trigonal MnCr2 (space group P-3m1, no. 164), (0001) facet, 12.2 Å slab by DFT-r2SCAN (remark: doubtful) → mean distance to the nearest neighbour 2.320 Å, distance between the film's outermost nuclei 10.94 Å, shortest distance between two atoms 2.205 Å
hexagonal Cu3Zr (space group P63/mmc, no. 194), (0001) facet, 4.2 Å slab by DFT-r2SCAN → mean distance to the nearest neighbour 2.568 Å, distance between the film's outermost nuclei 2.057 Å, shortest distance between two atoms 2.542 Å
TaPt (space group Cmcm), (110) surface, 8.1 Å film by DFT-r2SCAN → mean distance to the nearest neighbour 2.636 Å, distance between the film's outermost nuclei 6.871 Å, shortest distance between two atoms 2.613 Å
cubic Rh6Fe2B (space group Fm-3m, no. 225), (111) facet, 8.9 Å slab by DFT-PBEsol → mean distance to the nearest neighbour 2.141 Å, distance between the film's outermost nuclei 6.663 Å, shortest distance between two atoms 1.983 Å
YCuS2 (space group P3m1), (11-20) surface, 7.7 Å film by DFT-r2SCAN → mean distance to the nearest neighbour 2.354 Å, distance between the film's outermost nuclei 6.270 Å, shortest distance between two atoms 2.228 Å
tetragonal TaHfVC3 (space group I4mm, no. 107), (100) facet, 6.3 Å slab by DFT-r2SCAN → mean distance to the nearest neighbour 2.076 Å, distance between the film's outermost nuclei 4.810 Å, shortest distance between two atoms 1.988 Å
tetragonal Mn4MoV5 (space group P4/mmm, no. 123), (101) facet, 5.6 Å slab by DFT-r2SCAN → mean distance to the nearest neighbour 2.328 Å, distance between the film's outermost nuclei 4.832 Å, shortest distance between two atoms 2.266 Å
trigonal Fe5Ge (space group P-3m1, no. 164), (11-20) facet, 4.0 Å slab by DFT-PBEsol → mean distance to the nearest neighbour 2.370 Å, distance between the film's outermost nuclei 2.505 Å, shortest distance between two atoms 2.347 Å
WTiSi2C4 (space group P3m1), (11-20) surface, 7.9 Å film by DFT-r2SCAN → mean distance to the nearest neighbour 1.889 Å, distance between the film's outermost nuclei 6.670 Å, shortest distance between two atoms 1.767 Å
orthorhombic ordered Cd0.5Hg0.5S (space group Pna21, no. 33), (100) facet, 7.2 Å slab by DFT-HSE06 → mean distance to the nearest neighbour 2.464 Å, distance between the film's outermost nuclei 5.299 Å, shortest distance between two atoms 2.422 Å
TaRhAl2 (space group P4/mmm), (110) surface, 16.5 Å film by DFT-r2SCAN → mean distance to the nearest neighbour 2.604 Å, distance between the film's outermost nuclei 14.57 Å, shortest distance between two atoms 2.519 Å
CsBi2F7, (100) film, about 7 Å thick (on the ordered crystal's own axes), with Br for the outermost F by DFT-PBEsol → mean distance to the nearest neighbour 2.450 Å, height between the outermost atoms 8.014 Å, distance from a replaced site to the nearest atom of the rest of the film 2.689 Å
monoclinic Zn2Ca3Sr4 (space group C2/m, no. 12), (010) facet, 6.3 Å slab by DFT-r2SCAN → mean distance to the nearest neighbour 3.237 Å, distance between the film's outermost nuclei 4.880 Å, shortest distance between two atoms 3.071 Å
tetragonal Zn4Pt2Ba (space group P42/mnm, no. 136), (100) facet, 7.9 Å slab by DFT-r2SCAN → mean distance to the nearest neighbour 2.607 Å, distance between the film's outermost nuclei 7.765 Å, shortest distance between two atoms 2.460 Å
monoclinic ordered SnS0.4Se1.6 (space group C2/m, no. 12), two-dimensional (2D) nanosheet, 1 ML by HSE06+D3 → mean distance to the nearest neighbour 2.648 Å, height between the outermost atoms 3.250 Å, lattice constant a 3.781 Å, lattice constant b 32.68 Å
Bi2Ti2O7 (space group C2/m), (110) surface, 5.6 Å film by DFT-HSE06 → mean distance to the nearest neighbour 1.861 Å, distance between the film's outermost nuclei 4.701 Å, shortest distance between two atoms 1.714 Å
hexagonal NiCo (space group P-6m2, no. 187), (11-20) facet, 4.9 Å slab by DFT-PBEsol → mean distance to the nearest neighbour 2.370 Å, distance between the film's outermost nuclei 3.526 Å, shortest distance between two atoms 2.346 Å
ZrPd3 (space group I4/mmm), (100) surface, 5.9 Å film by DFT-r2SCAN → mean distance to the nearest neighbour 2.758 Å, distance between the film's outermost nuclei 3.943 Å, shortest distance between two atoms 2.732 Å
TaNbW2 (space group Fm-3m), (110) surface, 11.3 Å film by DFT-r2SCAN → mean distance to the nearest neighbour 2.755 Å, distance between the film's outermost nuclei 9.101 Å, shortest distance between two atoms 2.732 Å
rhombohedral Ni2Ru5 (space group R-3m, no. 166), (11-20) facet, 5.3 Å slab by DFT-r2SCAN → mean distance to the nearest neighbour 2.461 Å, distance between the film's outermost nuclei 3.694 Å, shortest distance between two atoms 2.432 Å
Sc2S3 (space group Fddd), (010) surface, 10.3 Å film by DFT-HSE06 → mean distance to the nearest neighbour 2.505 Å, distance between the film's outermost nuclei 8.495 Å, shortest distance between two atoms 2.469 Å
trigonal CoPtGe (space group P3m1, no. 156), (11-20) facet, 8.1 Å slab by DFT-PBEsol → mean distance to the nearest neighbour 2.394 Å, distance between the film's outermost nuclei 6.969 Å, shortest distance between two atoms 2.312 Å
NiZnAs (space group P4/nmm), (001) surface, 5.5 Å film by DFT-r2SCAN → mean distance to the nearest neighbour 2.485 Å, distance between the film's outermost nuclei 3.239 Å, shortest distance between two atoms 2.452 Å
Mn3Fe4 (space group C2/m), (100) surface, 8.0 Å film by DFT-PBEsol → mean distance to the nearest neighbour 2.362 Å, distance between the film's outermost nuclei 6.731 Å, shortest distance between two atoms 2.338 Å
Sr3V2O8 (space group C2), (100) surface, 4.4 Å film by DFT-PBEsol → mean distance to the nearest neighbour 1.895 Å, distance between the film's outermost nuclei 4.263 Å, shortest distance between two atoms 1.677 Å
TaCo2Al (space group Fm-3m), (110) surface, 8.3 Å film by DFT-r2SCAN → mean distance to the nearest neighbour 2.489 Å, distance between the film's outermost nuclei 6.400 Å, shortest distance between two atoms 2.442 Å
tetragonal Mo4WSi3 (space group I4/mcm, no. 140), (101) facet, 10.9 Å slab by DFT-r2SCAN → mean distance to the nearest neighbour 2.521 Å, distance between the film's outermost nuclei 9.616 Å, shortest distance between two atoms 2.463 Å
rhombohedral ZrS2 (space group R-3m, no. 166), two-dimensional (2D) nanosheet, 4L by HSE06+D3 → mean distance to the nearest neighbour 2.557 Å, height between the outermost atoms 21.39 Å, mean spacing of the layers 6.172 Å
trigonal NbZrCGe (space group P-3m1, no. 164), (11-20) facet, 8.1 Å slab by DFT-r2SCAN → mean distance to the nearest neighbour 2.292 Å, distance between the film's outermost nuclei 6.677 Å, shortest distance between two atoms 2.083 Å
hexagonal Ir2Cr (space group P-62m, no. 189), (10-10) facet, 6.2 Å slab by DFT-PBEsol → mean distance to the nearest neighbour 2.497 Å, distance between the film's outermost nuclei 4.238 Å, shortest distance between two atoms 2.479 Å
Pt3Cu4 (space group I4/mmm), (101) surface, 8.2 Å film by DFT-r2SCAN → mean distance to the nearest neighbour 2.486 Å, distance between the film's outermost nuclei 7.774 Å, shortest distance between two atoms 2.379 Å
rhombohedral InHf2N (space group R3m, no. 160), (11-20) facet, 9.6 Å slab by DFT-r2SCAN → mean distance to the nearest neighbour 2.374 Å, distance between the film's outermost nuclei 8.034 Å, shortest distance between two atoms 2.060 Å